First-principles data

ordered MoS1.5Se0.5 in P-3m1, trigonal, biaxial ε_∥ = +2%, (0001) plane by LDA -> calculated minimum vertical band gap 1.360 eV
ordered CsPbCl2.5Br0.5 in Cmmm, orthorhombic by GGA-PBE -> calculated minimum vertical band gap 1.858 eV
cristobalite-type BPO4 in I-4, tetragonal, -0.5% [100] uniaxial strain by HSE06@PBE -> calculated minimum vertical band gap 9.821 eV
ordered Li4Si0.5Ge0.5O4 in Amm2, orthorhombic by HSE -> calculated minimum vertical band gap 6.324 eV